First-principles data

According to DFT (r2SCAN), a Ga atom (bonded to 5 O; 3.42 Å from the defect) at an O vacancy (charge 0; the missing O was bonded to 3 Ga; nearest metals Ga at 1.5 Å, In at 2.2 Å, Ga at 2.8 Å, Ga at 2.9 Å and Ga at 3.4 Å) in amorphous oxide of In and Ga in the atomic ratio 1:2 (remark: such values missed their lab check; a learned potential made the glass) has a quadrupole coupling C_Q of ⁷¹Ga of 17.4 MHz and a field-gradient asymmetry η of 0.79. At the HSE06 on r2SCAN geometries level, a Ga atom (bonded to 5 O at 1.83 to 2.06 Å) in amorphous oxide with a metal composition of In:Ga:Zn = 2:3:1 (pristine, quenched model 6) (remark: such values missed their lab check; a learned potential made the glass) shows a quadrupole coupling C_Q of ⁷¹Ga of -7.2 MHz. According to HSE06 on r2SCAN geometries, a Ga atom (neighbours O at 1.89, 1.90, 1.92, 1.93 and 1.94 Å; nearest metal Ga at 3.03 Å; 2.58 Å from the defect) at interstitial H (charge +1; as a hydroxyl; nearest metals Ga at 2.3 Å, Ga at 2.6 Å, In at 2.7 Å, Ga at 2.8 Å and In at 3.0 Å) in amorphous oxide with a metal composition of In:Ga:Zn = 1:2:1 (remark: such values missed their lab check; a learned potential made the glass) has a quadrupole coupling C_Q of ⁷¹Ga of 17.1 MHz and a field-gradient asymmetry η of 0.08. According to DFT (r2SCAN), a Ga atom (bonded to 4 O; 3.79 Å from the defect) at interstitial H (charge +1; as a hydroxyl; nearest metals Zn at 2.3 Å, Zn at 2.4 Å, Ga at 2.5 Å, Zn at 2.8 Å and Zn at 3.0 Å) in amorphous oxide of Ga and Zn in the atomic ratio 1:2 (remark: such values missed their lab check; a learned potential made the glass) has a quadrupole coupling C_Q of ⁷¹Ga of 22.8 MHz and a field-gradient asymmetry η of 0.36.